## CsK2 (P63/mmc), r2SCAN structure
LAK + Boltzmann transport with a constant relaxation time results
remark: the same calculation in r2SCAN missed its lab check on Hall coefficients for a constant mean free path
ordinary Hall coefficient R_0 at 295 K in a weak field parallel to a (negative for electron-like carriers): -10.3 ×10⁻¹⁰ m³/C
295 K low-field ordinary Hall coefficient (B along c, electrons negative, holes positive): -4.69 ×10⁻¹⁰ m³/C
direction-averaged ordinary low-field Hall coefficient R_H at 295 K (negative for electrons): -8.44 ×10⁻¹⁰ m³/C

## gas-phase reaction MoCpH(CO)3 → MoH(CO)3 + Cp
a collision-limit estimate on ωB97M(2)//PBE0-D3(BJ) results
remark: not checked against measurements; far from the other functionals
log₁₀ of the upper-bound high-pressure-limit rate coefficient in s⁻¹ at 200 °C: -37.9
log₁₀ of the upper-bound high-pressure-limit rate coefficient in s⁻¹ at 300 °C: -27.6
log₁₀ of the upper-bound high-pressure-limit rate coefficient in s⁻¹ at 400 °C: -20.4

## La-substituted polar orthorhombic HfO2 with La on 6.25% of cation sites and 1.56% of the O sites vacant to compensate it, (111) film at -2% biaxial strain, one quasi-random Hf30La2O63 cell, single domain, axis 1 the long one and 3 along the polarization as counted from fluorite
r2SCAN+rVV10 results
remark: not checked against measurements
elastic constant C44: 96 GPa
elastic constant C55: 87 GPa
elastic constant C66: 123 GPa

## gaseous Al(OAc)2, name: bis(acetato)aluminium
binary-encounter-Bethe (BEB) theory on Hartree-Fock orbitals with an ωB97M-V threshold results
remark: not checked against measurements
maximum total electron-impact ionization cross section: 15.7 Å²
peak position of the electron-impact ionization cross section: 86 eV

## elementary step SiH2Cl2* + * → SiHCl2* + H* on Ni(111)
r2SCAN+rVV10//rev-vdW-DF2 results
remark: the same calculation in rev-vdW-DF2 missed its lab check; it probably has a faster way to split; no saddle, as the path falls straight to the products; a reactant or product has no intact minimum
barrier along the proposed path, relative to the gas-phase reactant: -2.10 eV

## the reaction Cu(acac)2(g) + 28/9 Al(CH3)3(g) → CuAl2(s) + 10/9 Al(acac)(CH3)2(g) + 8/9 CH2CCHCCH(g) + 16/9 CO(g) + 4/3 H2(g) + 16/3 CH4(g), acac: acetylacetonate
ωB97M(2) with measured sublimation enthalpies and rev-vdW-DF2's formation energy of the solid results
remark: the same calculation in ωB97M-V missed its lab check
enthalpy change of the reaction at 298 K: -0.77 eV

## amorphous InGaZnO4 quenched at 270 K/ps, Ga atom (bonded to 4 O; 2.54 Å from the defect) at interstitial H (charge -1; as a hydroxyl; nearest metals Ga at 2.5 Å, Zn at 2.6 Å, Zn at 2.7 Å, In at 2.7 Å and Zn at 2.8 Å)
LAK on r2SCAN geometries results
remark: such values missed their lab check; a learned potential made the glass; it may ionize in a larger cell; metals trap two of the electrons, and in HSE06 such forms are almost never as stable as charge +1; includes a lasting rearrangement of the glass
⁷¹Ga NMR quadrupolar coupling parameter C_Q: 22.0 MHz

## wurtzite AlN (P63mc), interstitial Al, charge 0, spin 1/2, about Cs symmetry, nucleus: N with 4 Al at 1.85 to 1.90 Å, 3.65 Å from the atom with the most spin
r2SCAN on HSE06 geometries results
¹⁴N NQCC: -0.41 MHz
local spin population from Voronoi analysis: 0.069 electrons

## Si2 adsorbed on Ni-terminated δ-Ni2Si(100) (axes b < a < c)
r2SCAN+rVV10//rev-vdW-DF2 results
remark: the same calculation in rev-vdW-DF2 missed its lab check
formation energy ΔE_f with respect to gaseous SiH4 and H2: -1.53 eV

## removal of OH from gaseous SeO(OH)2 to leave SeO(OH)
r2SCAN-D4//ωB97X-D3(BJ) results
remark: not checked against measurements
ΔE_diss(0 K): 2.75 eV

## amorphous Al2O3 with 7.2 OH per nm², reaction [C2H5O]* + MoO2Cl2 → Cl* + [C2H5O]MoO2Cl at a full inhibitor layer of ethanol (bound by EtOH + OH* → C2H5O* + H2O; 5.4 per nm²), 1.11 nm² cell
rev-vdW-DF2//r2SCAN+rVV10 results
remark: not checked against measurements; an unconfirmed saddle; one patch of a glass that a learned potential made; the slab has a lower form
ΔE_TS (vs. separated reactants): -0.42 eV
barrier height measured from the adsorbed state: 0.23 eV

## gas-phase ion-pair formation e⁻ + BCl2(OMe) → BCl2⁺ + OCH3⁻ + e⁻
r2SCAN-D4//ωB97X-D3(BJ) results
remark: not checked against measurements
0 K thermochemical limit for the reaction: 11.53 eV

## β-Si3N4(0001) terminated with 6.0 OH nm⁻² and 6.0 NH nm⁻², ordered monolayer of the silanetriol C2H8O3Si (O-H* + R-Si(OH)3 → O-Si(OH)2R* + H2O, R = ethyl), 4 molecules per nm², 2 per cell
rev-vdW-DF2 results
remark: this kind of calculation missed its lab check; such changes were mostly too negative; the silanes aren't cross-linked
surface-dipole contribution to the work function change on coating (vacuum-level step, no band bending): -1.66 eV

## PtAl2 (Fm-3m), fluorite-type structure, in tension along [100], other stresses relaxed
DFT-r2SCAN results
remark: this method missed its lab check; in r2SCAN an instability sets in before the peak
ideal strength in tension (first peak of the true stress vs. strain curve): 39.0 GPa
ratio of theoretical strength to Young's modulus (σ_th/E): 0.390

## O-deficient t-HfO2 (P42/nmc) with 1.56% of O sites vacant and uncompensated, clamped to the polar phase's (111) plane at +2% biaxial strain, in its own lowest orientation, Hf32O63 cell
DFT-PBEsol results
remark: the same calculation in r2SCAN+rVV10 missed its lab check; the tetragonal cell is distorted, and is tetragonal only on average
ε_r^S (static, mean): 34.0
static permittivity normal to the film at fixed strain, with its fourfold axis at about 55° to the film's normal: 27.1
minimum principal value of the static relative permittivity tensor at fixed strain: 18.5
second-largest principal static permittivity at constant strain: 31.1
maximum principal value of the clamped static dielectric tensor (constant strain): 52.4

## bare W(110) slab, full inhibitor layer of 1,2,4-triazole (bound by triazole → C2H3N3*), 1.48 nm² cell, 2.7 molecules per nm²
r2SCAN+rVV10 results
remark: sensitive to the site
mean interatomic distance of the C-W bonds to the surface: 2.37 Å
mean interatomic distance of the N-W bonds to the surface: 2.14 Å
mean fragment charge (Bader) for the largest adsorbed piece of a molecule: -2.16 e
change in the cell's dipole moment from the uninhibited surface (positive if its positive end points outward): 1.23 e Å